DFT results

| Crystal | Space group | Method | Formation energy [eV/atom] | observed |
|---|---|---|---|---|
| Sr2ZnIn3 | Cm | r2SCAN | -0.53 | - |
| Sr2IrPdAl4 | Amm2 | r2SCAN | -0.69 | - |
| C12H11N3O | P21 | r²SCAN+rVV10 | 0.00 | - |
| CoMn3O8 | P63mc | r²SCAN+U | -1.54 | - |
| ZnIn2Se4 | P3m1 | r²SCAN+rVV10 | -0.67 | - |
| C6HCl4NO2 | P-1 | r²SCAN+rVV10 | -0.10 | - |
| BiMgAtO6 | P312 | r2SCAN | -1.11 | - |
| LiP2 | P21/c | r2SCAN | -0.47 | - |
| Na3Sr3Sb2P | P-62m | r²SCAN+rVV10 | -1.00 | - |
| MgFe2O(PO4)2 | Pnma | r²SCAN+U | -2.33 | - |
| RbNa(SH)2 | I4/m | r2SCAN | -0.85 | - |
| Nd2(CO3)3 | I213 | r2SCAN | -2.42 | - |
| Zr2MoRu | P4/mmm | r2SCAN | -0.31 | - |
| Rb2InI3 | C2/m | r²SCAN+rVV10 | -1.28 | - |
| RbNaSe3 | Cmc21 | r²SCAN+rVV10 | -0.86 | - |
| MnRu2 | C2/m | r2SCAN | -0.06 | - |
| Ra2MnNbO6 | I4/mmm | r²SCAN+U | -2.90 | - |
| YPt7Sn2Ge2 | I4/mmm | r2SCAN | -0.62 | - |
| Tl2S | P31m | r²SCAN+rVV10 | -0.42 | Tl2S (anti-CdI2 type): formation enthalpy = -97 kJ/mol |
| C15H24Cl2FeN24O8 | R3 | r²SCAN+rVV10 | 0.02 | - |
| Cs2Au2Si | C2/c | r2SCAN | -0.20 | - |
| AgCuI2Br6 | P-1 | r²SCAN+rVV10 | -0.21 | - |
| Sr5Ni2Sb | I4/mcm | r2SCAN | -0.33 | - |
| La3CoSn | Pm-3m | r2SCAN | -0.46 | - |